crystal; symmetry; case; functional; ionization energy [eV]
SnZrSe4; P2_1/m, No. 11; 2D form, 2 layers; r2SCAN+D3(BJ); 6.21